Calculated properties

| Crystal | Symmetry | Case | Functional | Remark | Result | observed |
|---|---|---|---|---|---|---|
| PtNi3Ti2Si2 | Pm | - | r2SCAN meta-GGA | - | DOS near E_F (about ±0.2 eV) 0.437 states/eV per atom | - |
| monoclinic PdNi3Ge4 | Pm | - | r2SCAN meta-GGA | doubtful: it includes the strain energy of another functional's geometry | formation energy from the elements -0.3 eV/atom | - |
| tetragonal CsKSnCl6 | P4/nmm | - | DFT (PBEsol) | - | formation energy from the elements -1.6 eV/atom | - |
| In2SeS | - | sheet | r2SCAN meta-GGA | - | CBM depth below vacuum 4.3 eV | - |
| orthorhombic FeIr2Sn3 | Cmmm | - | AM05 | - | formation energy from the elements -0.1 eV/atom | - |
| WMoSe4 | P-6m2 | +1.6% biaxial strain in the (0001) plane | vdW-DF | - | average electron effective mass 0.83 m_0 | - |
| rock-salt titanium nitride | Fm-3m | - | DFT (PBEsol) | - | formation energy from the elements -2.0 eV/atom | formation enthalpy = -337.6 kJ/mol (298.15 K) |
| Mg2CuZnS4 | P4mm | - | PET-OMAD-S (machine-learned potential) | - | formation energy from the elements -0.9 eV/atom | - |
| orthorhombic PbSnSSe | Amm2 | at 6 GPa | DFT (PBEsol) | - | volume per atom 23 Å³ per atom | - |
| cassiterite (tin dioxide) | - | +3% biaxial strain in the (001) plane | DFT (PBE) | - | lowest zone-center optical phonon frequency (negative if imaginary) 121.0 1/cm | - |
| tetragonal GaSc2InN4 | I4/mmm | - | MACE-MPA-0 (machine-learned potential) | - | formation energy from the elements -0.9 eV/atom | - |
| trigonal Mg2ZnO3 | P-3m1 | +0.8% uniaxial strain along [0001] | PET-OMat-S+D3(BJ) (machine-learned potential) | - | energy difference ΔE with respect to the unstrained lattice 0.565 meV per atom; longitudinal stress in uniaxial tension (+) or compression (−) 2.370 GPa | - |